{"compound": "wurtzite ZnO", "space_group": "P63mc", "system": "Ga on Zn's site, charge +1, no free-carrier scattering, 1e20 defects/cm³", "method": "r²SCAN + T-matrix and Boltzmann transport", "remark": "this method missed its lab check on dopants that give free carriers; the defect's scattering is probably a little low", "mean phonon-defect scattering rate (1.5 THz) [ns⁻¹]": 0.53, "mean phonon-defect scattering rate (2 THz) [ns⁻¹]": 1.5, "mean phonon-defect scattering rate (3 THz) [ns⁻¹]": 11, "mean phonon-defect scattering rate (4 THz) [ns⁻¹]": 15}
{"compound": "beta-Ga2O3", "system": "substitutional phosphorus impurity at the gallium site (P_{Ga}), Ga_tet site, +2 charge state, n_def = 1×10²⁰ cm⁻³, scattering by free carriers not included", "method": "PBEsol (partly with r²SCAN force constants) + T-matrix and Boltzmann transport", "remark": "the same calculation in r2SCAN missed its lab check on dopants that give free carriers; the defect's scattering is probably a little low", "mean phonon-defect scattering rate (1.5 THz) [ns⁻¹]": 3.5, "mean phonon-defect scattering rate (2 THz) [ns⁻¹]": 16, "mean phonon-defect scattering rate (3 THz) [ns⁻¹]": 74, "mean phonon-defect scattering rate (4 THz) [ns⁻¹]": 85, "mean phonon-defect scattering rate (6 THz) [ns⁻¹]": 100}
{"compound": "zincblende GaP", "system": "substitutional carbon impurity at the phosphorus site (C_{P}), defects of charge -1 at 1 × 10²⁰ cm⁻³, no scattering by free electrons or holes", "method": "PBEsol (partly with r²SCAN force constants) + T-matrix and Boltzmann transport", "remark": "the same calculation in r2SCAN missed its lab check on dopants that give free carriers; the defect's scattering is probably a little low", "mean phonon-defect scattering rate (0.5 THz) [ns⁻¹]": 0.0021, "mean phonon-defect scattering rate (1 THz) [ns⁻¹]": 0.047, "mean phonon-defect scattering rate (1.5 THz) [ns⁻¹]": 0.36, "mean phonon-defect scattering rate (2 THz) [ns⁻¹]": 2.5, "mean phonon-defect scattering rate (3 THz) [ns⁻¹]": 42}
{"compound": "zincblende BP", "system": "substitutional chlorine impurity at the phosphorus site (Cl_{P}), defects of charge +2 at 1 × 10²⁰ cm⁻³, no scattering by free electrons or holes", "method": "r²SCAN + T-matrix and Boltzmann transport", "remark": "this method missed its lab check on dopants that give free carriers", "mean phonon-defect scattering rate (1.5 THz) [ns⁻¹]": 0.37, "mean phonon-defect scattering rate (2 THz) [ns⁻¹]": 1.4, "mean phonon-defect scattering rate (3 THz) [ns⁻¹]": 15, "mean phonon-defect scattering rate (4 THz) [ns⁻¹]": 490, "mean phonon-defect scattering rate (6 THz) [ns⁻¹]": 55, "mean phonon-defect scattering rate (8 THz) [ns⁻¹]": 92}
{"compound": "4H-SiC", "system": "substitutional cobalt impurity at the silicon site (Co_{Si}), polytype 4H, site Si_h, q = +1, N_def = 1E20 cm^-3, carrier scattering excluded", "method": "r²SCAN + T-matrix and Boltzmann transport", "remark": "this method missed its lab check on dopants that give free carriers; the defect's scattering is probably a little low", "mean phonon-defect scattering rate (2 THz) [ns⁻¹]": 0.15, "mean phonon-defect scattering rate (3 THz) [ns⁻¹]": 0.92, "mean phonon-defect scattering rate (4 THz) [ns⁻¹]": 4.0, "mean phonon-defect scattering rate (6 THz) [ns⁻¹]": 110, "mean phonon-defect scattering rate (8 THz) [ns⁻¹]": 120, "mean phonon-defect scattering rate (12 THz) [ns⁻¹]": 82}
{"compound": "monoclinic HfO2", "space_group": "P21/c", "system": "substitutional arsenic impurity at the oxygen site (As_{O}), O site with CN = 3, charge q = -1, As off-site in the optimized geometry, carrier scattering excluded, defect conc. 1E20/cm³", "method": "r²SCAN + T-matrix and Boltzmann transport", "remark": "this method missed its lab check on dopants that give free carriers; the defect's scattering is probably a little low; the host's anharmonic force constants fit less well than usual", "mean phonon-defect scattering rate (1.5 THz) [ns⁻¹]": 9.6, "mean phonon-defect scattering rate (2 THz) [ns⁻¹]": 74, "mean phonon-defect scattering rate (3 THz) [ns⁻¹]": 100, "mean phonon-defect scattering rate (4 THz) [ns⁻¹]": 95, "mean phonon-defect scattering rate (6 THz) [ns⁻¹]": 140, "mean phonon-defect scattering rate (8 THz) [ns⁻¹]": 140}
{"compound": "C", "space_group": "Fd-3m", "system": "Ni on C's site, charge -1, 3 unpaired electrons, no free-carrier scattering, 1e20 defects/cm³", "method": "HSE06 (partly with r²SCAN force constants) + T-matrix and Boltzmann transport", "remark": "the same calculation in r2SCAN missed its lab check on dopants that give free carriers; leaves out scattering by the defect's spin or reorientation; from a small supercell, whose images affect the defect strongly", "mean phonon-defect scattering rate (4 THz) [ns⁻¹]": 1.2, "mean phonon-defect scattering rate (6 THz) [ns⁻¹]": 18, "mean phonon-defect scattering rate (8 THz) [ns⁻¹]": 690, "mean phonon-defect scattering rate (12 THz) [ns⁻¹]": 66, "mean phonon-defect scattering rate (16 THz) [ns⁻¹]": 99, "mean phonon-defect scattering rate (24 THz) [ns⁻¹]": 100}
{"compound": "alpha-Al2O3", "space_group": "R-3c", "system": "Ce on Al's site, charge +1, no free-carrier scattering, 1e20 defects/cm³", "method": "PBEsol (partly with r²SCAN force constants) + T-matrix and Boltzmann transport", "remark": "the same calculation in r2SCAN missed its lab check on dopants that give free carriers; the defect's scattering is probably a little low", "mean phonon-defect scattering rate (2 THz) [ns⁻¹]": 5.3, "mean phonon-defect scattering rate (3 THz) [ns⁻¹]": 260, "mean phonon-defect scattering rate (4 THz) [ns⁻¹]": 350, "mean phonon-defect scattering rate (6 THz) [ns⁻¹]": 130, "mean phonon-defect scattering rate (8 THz) [ns⁻¹]": 150, "mean phonon-defect scattering rate (12 THz) [ns⁻¹]": 180}
{"compound": "zinc-blende GeSi", "space_group": "F-43m", "system": "P on Ge's site, ordered model, charge +1, no free-carrier scattering, 1e20 defects/cm³", "method": "r²SCAN + T-matrix and Boltzmann transport", "remark": "this method missed its lab check on dopants that give free carriers; the real, disordered material conducts heat much less well", "mean phonon-defect scattering rate (0.5 THz) [ns⁻¹]": 0.0035, "mean phonon-defect scattering rate (1 THz) [ns⁻¹]": 0.056, "mean phonon-defect scattering rate (1.5 THz) [ns⁻¹]": 0.30, "mean phonon-defect scattering rate (2 THz) [ns⁻¹]": 1.1, "mean phonon-defect scattering rate (3 THz) [ns⁻¹]": 15, "mean phonon-defect scattering rate (4 THz) [ns⁻¹]": 53}
{"compound": "zincblende InAs", "space_group": "F-43m", "system": "substitutional beryllium impurity at the indium site (Be_{In}), defects of charge -1 at 1 × 10²⁰ cm⁻³, no scattering by free electrons or holes", "method": "r²SCAN + T-matrix and Boltzmann transport", "remark": "this method missed its lab check on dopants that give free carriers; the defect's scattering is probably a little low; the host's gap nearly or wholly closes in this functional", "mean phonon-defect scattering rate (0.5 THz) [ns⁻¹]": 0.081, "mean phonon-defect scattering rate (1 THz) [ns⁻¹]": 2.1, "mean phonon-defect scattering rate (1.5 THz) [ns⁻¹]": 23, "mean phonon-defect scattering rate (2 THz) [ns⁻¹]": 68}
{"compound": "zinc-blende AlP", "space_group": "F-43m", "system": "Mo on Al's site, charge +1, 2 unpaired electrons, no free-carrier scattering, 1e20 defects/cm³", "method": "r²SCAN + T-matrix and Boltzmann transport", "remark": "this method missed its lab check on dopants that give free carriers; the defect's scattering is probably a little low; leaves out scattering by the defect's spin or reorientation", "mean phonon-defect scattering rate (1 THz) [ns⁻¹]": 0.30, "mean phonon-defect scattering rate (1.5 THz) [ns⁻¹]": 2.0, "mean phonon-defect scattering rate (2 THz) [ns⁻¹]": 11, "mean phonon-defect scattering rate (3 THz) [ns⁻¹]": 220, "mean phonon-defect scattering rate (4 THz) [ns⁻¹]": 90, "mean phonon-defect scattering rate (6 THz) [ns⁻¹]": 72}
{"compound": "wurtzite GaN", "space_group": "P63mc", "system": "substitutional silicon impurity at the nitrogen site (Si_{N}), defects of charge -1 at 1 × 10²⁰ cm⁻³, no scattering by free electrons or holes", "method": "HSE06 (partly with r²SCAN force constants) + T-matrix and Boltzmann transport", "remark": "the same calculation in r2SCAN missed its lab check on dopants that give free carriers; the defect's scattering is probably a little low; the change in the bonds probably reaches beyond the atoms calculated", "mean phonon-defect scattering rate (1 THz) [ns⁻¹]": 0.088, "mean phonon-defect scattering rate (1.5 THz) [ns⁻¹]": 0.48, "mean phonon-defect scattering rate (2 THz) [ns⁻¹]": 1.8, "mean phonon-defect scattering rate (3 THz) [ns⁻¹]": 18, "mean phonon-defect scattering rate (4 THz) [ns⁻¹]": 110, "mean phonon-defect scattering rate (6 THz) [ns⁻¹]": 74}
{"compound": "GaInZnO4", "space_group": "R3m", "system": "substitutional beryllium impurity at the gallium site (Be_{Ga}), ordered host, 1×10²⁰ defects per cm³ in charge state -1, excluding free-carrier scattering", "method": "HSE06 (partly with r²SCAN force constants) + T-matrix and Boltzmann transport", "remark": "the same calculation in r2SCAN missed its lab check on dopants that give free carriers; the defect's scattering is probably a little low; the real, disordered material conducts heat much less well", "mean phonon-defect scattering rate (0.5 THz) [ns⁻¹]": 0.023, "mean phonon-defect scattering rate (1 THz) [ns⁻¹]": 0.31, "mean phonon-defect scattering rate (1.5 THz) [ns⁻¹]": 1.5, "mean phonon-defect scattering rate (2 THz) [ns⁻¹]": 5.5, "mean phonon-defect scattering rate (3 THz) [ns⁻¹]": 50, "mean phonon-defect scattering rate (4 THz) [ns⁻¹]": 70}
{"compound": "wurtzite AlN", "space_group": "P63mc", "system": "substitutional gold impurity at the aluminum site (Au_{Al}), charge state +1, 3 unpaired electrons, free-carrier scattering neglected, defect concentration 1 × 10²⁰ cm⁻³", "method": "HSE06 (partly with r²SCAN force constants) + T-matrix and Boltzmann transport", "remark": "the same calculation in r2SCAN missed its lab check on dopants that give free carriers; the defect's scattering is probably a little low; leaves out scattering by the defect's spin or reorientation; from a small supercell, whose images affect the defect strongly", "mean phonon-defect scattering rate (2 THz) [ns⁻¹]": 56, "mean phonon-defect scattering rate (3 THz) [ns⁻¹]": 160, "mean phonon-defect scattering rate (4 THz) [ns⁻¹]": 48, "mean phonon-defect scattering rate (6 THz) [ns⁻¹]": 48, "mean phonon-defect scattering rate (8 THz) [ns⁻¹]": 95, "mean phonon-defect scattering rate (12 THz) [ns⁻¹]": 140}
{"compound": "diamond cubic Si", "space_group": "Fd-3m", "system": "Te on Si's site, charge +1, 1 unpaired electron, no free-carrier scattering, 1e20 defects/cm³", "method": "HSE06 (partly with r²SCAN force constants) + T-matrix and Boltzmann transport", "remark": "the same calculation in r2SCAN missed its lab check on dopants that give free carriers; leaves out scattering by the defect's spin or reorientation; from a small supercell, whose images affect the defect strongly", "mean phonon-defect scattering rate (1 THz) [ns⁻¹]": 0.63, "mean phonon-defect scattering rate (1.5 THz) [ns⁻¹]": 5.2, "mean phonon-defect scattering rate (2 THz) [ns⁻¹]": 55, "mean phonon-defect scattering rate (3 THz) [ns⁻¹]": 130, "mean phonon-defect scattering rate (4 THz) [ns⁻¹]": 110, "mean phonon-defect scattering rate (6 THz) [ns⁻¹]": 110}
{"compound": "c-BAs", "system": "Cu substitutional on B, charge -2, no free-carrier scattering, 1e20 defects/cm³", "method": "HSE06 (partly with r²SCAN force constants) + T-matrix and Boltzmann transport", "remark": "the same calculation in r2SCAN missed its lab check on dopants that give free carriers", "mean phonon-defect scattering rate (1.5 THz) [ns⁻¹]": 0.40, "mean phonon-defect scattering rate (2 THz) [ns⁻¹]": 1.7, "mean phonon-defect scattering rate (3 THz) [ns⁻¹]": 53, "mean phonon-defect scattering rate (4 THz) [ns⁻¹]": 110, "mean phonon-defect scattering rate (6 THz) [ns⁻¹]": 68, "mean phonon-defect scattering rate (8 THz) [ns⁻¹]": 47}